[DFT-r2SCAN] CdGeAsP (space group I212121): mean Bader basin volume (Cd) = 22.1 Å³, mean Bader basin volume (Ge) = 18.2 Å³, mean Bader basin volume (As) = 28.4 Å³, mean Bader basin volume (P) = 26.5 Å³
[DFT-r2SCAN] Ta3Mn (space group P4/mmm, No. 123): mean Bader basin volume (Ta) = 16.8 Å³, mean Bader basin volume (Mn) = 14.3 Å³
[DFT-r2SCAN] ordered ScAs0.25P0.75 (space group Cmmm, No. 65): mean Bader basin volume (Sc) = 10.7 Å³, mean Bader basin volume (As) = 28.6 Å³, mean Bader basin volume (P) = 27.5 Å³
[DFT-r2SCAN] LaCuAl2Si (space group I4mm): mean Bader basin volume (La) = 21.7 Å³, mean Bader basin volume (Cu) = 23.2 Å³, mean Bader basin volume (Al) = 10.8 Å³, mean Bader basin volume (Si) = 26.6 Å³
[DFT-r2SCAN] Ba2HoCu4O8 (space group Cmmm): mean Bader basin volume (Ba) = 22.1 Å³, mean Bader basin volume (Ho) = 12.4 Å³, mean Bader basin volume (Cu) = 11.1 Å³, mean Bader basin volume (O) = 12.4 Å³
[r²SCAN+rVV10] ordered Ba3GaI1.5Br0.5 (space group C2/m, No. 12): mean Bader basin volume (Ba) = 32.6 Å³, mean Bader basin volume (Ga) = 53.1 Å³, mean Bader basin volume (I) = 54.8 Å³, mean Bader basin volume (Br) = 41.7 Å³
[DFT-r2SCAN] ordered TiTa0.5Nb0.5 (space group F-43m, No. 216): mean Bader basin volume (Ti) = 12.7 Å³, mean Bader basin volume (Ta) = 24.2 Å³, mean Bader basin volume (Nb) = 21.2 Å³
[r²SCAN+rVV10] benzene chromium tricarbonyl (space group P21/m, No. 11): mean Bader basin volume (Cr) = 8.9 Å³, mean Bader basin volume (H) = 5.9 Å³, mean Bader basin volume (C) = 10.5 Å³, mean Bader basin volume (O) = 19.1 Å³
[DFT-r2SCAN] Sr2Ca6Ir (space group Fm-3m): mean Bader basin volume (Sr) = 37.0 Å³, mean Bader basin volume (Ca) = 38.1 Å³, mean Bader basin volume (Ir) = 71.7 Å³
[DFT-r2SCAN] strontium nitride (space group R-3c, No. 167): mean Bader basin volume (Sr) = 20.9 Å³, mean Bader basin volume (N) = 25.0 Å³
[r²SCAN+U] Rb2NaMnO4 (space group P21/m, No. 11): mean Bader basin volume (Rb) = 25.6 Å³, mean Bader basin volume (Na) = 8.2 Å³, mean Bader basin volume (Mn) = 7.7 Å³, mean Bader basin volume (O) = 17.8 Å³
[DFT-r2SCAN] Sc5CoNi2In2 (space group P4/mbm, No. 127): mean Bader basin volume (Sc) = 12.1 Å³, mean Bader basin volume (Co) = 26.2 Å³, mean Bader basin volume (Ni) = 21.1 Å³, mean Bader basin volume (In) = 29.0 Å³
[r²SCAN+rVV10] C6H16Cl2GeN8 (space group C2/c, No. 15): mean Bader basin volume (Ge) = 8.1 Å³, mean Bader basin volume (C) = 8.3 Å³, mean Bader basin volume (N) = 12.3 Å³, mean Bader basin volume (H) = 5.8 Å³, mean Bader basin volume (Cl) = 29.6 Å³
[r²SCAN+U] Tl2MoF5 (space group C2/c): mean Bader basin volume (Tl) = 28.9 Å³, mean Bader basin volume (Mo) = 12.9 Å³, mean Bader basin volume (F) = 14.8 Å³
[DFT-r2SCAN] TiAg2 (space group P6/mmm, No. 191): mean Bader basin volume (Ti) = 12.6 Å³, mean Bader basin volume (Ag) = 19.1 Å³
[DFT-r2SCAN] Y5As4Se (space group Immm): mean Bader basin volume (Y) = 15.7 Å³, mean Bader basin volume (As) = 33.7 Å³, mean Bader basin volume (Se) = 32.4 Å³
[DFT-r2SCAN] Bi2MgRuO6 (space group P21/c, No. 14): mean Bader basin volume (Bi) = 17.2 Å³, mean Bader basin volume (Mg) = 4.7 Å³, mean Bader basin volume (Ru) = 10.6 Å³, mean Bader basin volume (O) = 12.4 Å³
[DFT-r2SCAN] V5Cr3 (space group P4/mmm): mean Bader basin volume (V) = 11.9 Å³, mean Bader basin volume (Cr) = 13.8 Å³
[DFT-r2SCAN] La2Ni5Pt5 (space group Pmmm, No. 47): mean Bader basin volume (La) = 19.7 Å³, mean Bader basin volume (Ni) = 11.8 Å³, mean Bader basin volume (Pt) = 19.5 Å³
[DFT-r2SCAN] Ba3In2OsO9 (space group Immm, No. 71): mean Bader basin volume (Ba) = 22.3 Å³, mean Bader basin volume (In) = 11.0 Å³, mean Bader basin volume (Os) = 9.9 Å³, mean Bader basin volume (O) = 13.0 Å³
[r²SCAN+rVV10] K3CrPu2Se6 (space group C2/m, No. 12): mean Bader basin volume (K) = 21.4 Å³, mean Bader basin volume (Cr) = 11.8 Å³, mean Bader basin volume (Pu) = 21.6 Å³, mean Bader basin volume (Se) = 35.8 Å³
[r²SCAN+rVV10] C4H6ClCuN10 (space group P2/c, No. 13): mean Bader basin volume (Cu) = 12.8 Å³, mean Bader basin volume (C) = 7.6 Å³, mean Bader basin volume (N) = 12.7 Å³, mean Bader basin volume (H) = 6.4 Å³, mean Bader basin volume (Cl) = 32.5 Å³
[DFT-r2SCAN] Y3Ga5HfO14 (space group P321): mean Bader basin volume (Y) = 13.0 Å³, mean Bader basin volume (Ga) = 8.2 Å³, mean Bader basin volume (Hf) = 9.8 Å³, mean Bader basin volume (O) = 13.8 Å³
[DFT-r2SCAN] CaV2Ru3 (space group P4/mmm, No. 123): mean Bader basin volume (Ca) = 12.8 Å³, mean Bader basin volume (V) = 9.3 Å³, mean Bader basin volume (Ru) = 20.4 Å³